Calculated properties

crystal  symmetry  case  functional  calculated band gap [eV]
Sr4Zr3TiO12  P-1  start: r²SCAN  GW (G0W0 from r2SCAN)  4.7
Sc3CuAl3Si2  P-62m  -  r²SCAN  0.0
Cd2Zn2TeSe3  C2  -  DD-RSH-CAM with spin-orbit coupling  2.0
Ba3Bi2O8  R-3m  -  r²SCAN  1.9
HgCdS2  P3m1  -  HSE06  1.2
In2TeS4  I4/m  -  G0W0 with spin-orbit coupling  2.7
ScSbS3  Pnma  -  r2SCAN+D4  1.7
Ba3Mo2O9  R-3m  -  HSE06  3.5